Calculated properties

[BLYP] Nb₂SC (Imm2, orthorhombic), (010) slab, 6.4-Å-thick slab: electronic DOS in a window of about ±0.2 eV centered on the Fermi energy = 0.408 states/eV per atom
[PBEsol] ordered AlP₀.₅As₀.₅ (R3m, rhombohedral), point defect Ge_Al (next to 1 As and 3 P), site fraction 1/14 (remark: doubtful): substitutional energy = 1.88 eV
[HSE06] ordered In₀.₂₅Ga₀.₇₅Se (P3m1, trigonal), neutral point defect V_Se (site 4 of 4), supercell size: 32 atoms: calculated largest spacing between adjacent energy levels near the Fermi level = 0.974 eV, calculated energy gap between occupied and unoccupied states = 0.974 eV
[r2SCAN] Si2CSn (Pmn21): me* = 0.31 m_0
[LDA] Si₃Ge₂Sn (P3m1, trigonal): electronic DOS in a window of about ±0.4 eV centered on the Fermi energy = 0.085 states/eV per atom
[vdW-DF] VSe₂ (vanadium(IV) selenide) (P3̄m1, trigonal), freestanding sheet, layer count 3: electronic DOS in a window of about ±0.2 eV centered on the Fermi energy = 0.561 states/eV per atom, spin polarisation near the Fermi level = -6.33 %, largest on-site spin moment = 0.601 μB
[PBEsol] InGaNAs (Pmm2, orthorhombic): density ρ = 6.123 g/cc, mean nearest-neighbour distance = 2.157 Å, average nearest-neighbor distance around Ga (CN = 2) = 1.982 Å, average nearest-neighbor distance around In (CN = 2) = 2.224 Å
[PBE] ordered ZnS₀.₅Se₀.₂₅Te₀.₂₅ (R3m, rhombohedral), neutral point defect V_S (site 2 of 2), 32-atom supercell, elemental reference states: E_f = 3.41 eV
[r2SCAN] Mg₂CdO₃ (P3̄m1, trigonal), (101̄0) slab, 8.1-Å-thick slab: electron work function = 3.67 eV
[vdW-DF-C09] antiperovskite Sc3AlC (Pm-3m): electronic DOS in a window of about ±0.4 eV centered on the Fermi energy = 0.362 states/eV per atom
[r2SCAN] ScZnAlO4 (R3m), neutral Al vacancy, 28-atom cell: total spin magnetic moment of the cell = 3 μB, largest on-site spin moment = 0.338 μB
[PBEsol] zinc-blende GaAs (F-43m), neutral As vacancy, 32-atom cell, Ga-rich (remark: doubtful): E_f = 2.69 eV
[PBE+D3(BJ)] InAlO₃ (C2/m, monoclinic), (100) slab, 18.9-Å-thick slab: E_vac − E_CBM = 3.99 eV
[PBEsol] CoFe, (110) film, about 10 Å thick, with Mo for the outermost Fe: magnetic moment per atom = 1.48 μB/atom
[PBE] HfO₂ (hafnium(IV) oxide) (Pca2₁, orthorhombic): calculated bandgap = 4.39 eV; vs measured: HfO2 (phase not stated): band gap 5.65 eV (300 K)
[PET-OMat-S (machine-learned potential)] Ta₂Nb₂CN₃ (P3m1, trigonal), (112̄0) slab, 7.5-Å-thick slab: surface energy per unit area = 2.70 J/m^2
[SevenNet-0 (machine-learned potential)] ordered TiAl₀.₅Ga₀.₅O₃ (R3, rhombohedral): heat of formation = -2.60 eV/atom
[LDA] C54 titanium digermanide (Fddd, orthorhombic), (100) slab, 4.9-Å-thick slab: electronic DOS in a window of about ±0.2 eV centered on the Fermi energy = 0.533 states/eV per atom
[PBEsol] 2H-silver aluminium oxide, neutral point defect Al_Ag, supercell size: 32 atoms: mean outward displacement of first-shell atoms from the defect site = -0.095 Å, maximum change in position of a host atom = 0.095 Å
[optB88-vdW] PtSSe, As substituting for S in a sheet, 8.33% As (remark: doubtful): electron work function = 5.83 eV
[r2SCAN+D3(BJ)] Zr₂TiSe₆ (C2/m, monoclinic), freestanding sheet, layer count 1: E_vac − E_CBM = 5.35 eV
[PBEsol] TiNbSi₄ (F222, orthorhombic), neutral point defect V_Ti, supercell size: 36 atoms: mean outward displacement of first-shell atoms from the defect site = -0.044 Å, maximum change in position of a host atom = 0.132 Å
[LDA] anatase-type zirconium(IV) oxide (remark: doubtful: it includes the strain energy of another functional's geometry): heat of formation = -3.73 eV/atom; vs measured: ZrO2 (baddeleyite, P21/c): formation enthalpy -1100.6 kJ/mol (298 K)
[r2SCAN] NiTeSe (P3m1), (11-20) surface, 5.6 Å film: electron work function = 4.99 eV
[PBE] TiPtCuAl₃ (Amm2, orthorhombic): electronic DOS in a window of about ±0.2 eV centered on the Fermi energy = 0.466 states/eV per atom
[PBE] willemite-II trisilicon tetranitride, neutral point defect V_Si, supercell size: 28 atoms: mean outward displacement of first-shell atoms from the defect site = 0.135 Å, maximum change in position of a host atom = 0.163 Å
[r2SCAN+rVV10] Ga₂CO (R3m, rhombohedral): electronic DOS in a window of about ±0.4 eV centered on the Fermi energy = 0.091 states/eV per atom
[PBE] ordered Sr₁.₅Ca₀.₅PbTiO₆ (P4̄, tetragonal) (remark: doubtful: it includes the strain energy of another functional's geometry): heat of formation = -2.44 eV/atom
[PBE] Ta₃Se₄ (C2/m, monoclinic): volume = 19.9 Å³/atom
[LDA] FeS (iron monosulfide) (P4/nmm, tetragonal), freestanding sheet, layer count 5 (remark: doubtful): electronic DOS in a window of about ±0.2 eV centered on the Fermi energy = 0.531 states/eV per atom
[TPSS] ordered Hf₀.₁₂₅Zr₀.₁₂₅Ti₀.₇₅O₂ (Pmmm, orthorhombic): heat of formation = -3.14 eV/atom
[GW (G0W0@PBEsol)] Cs2PdCl6 (Fm-3m): calculated bandgap = 3.64 eV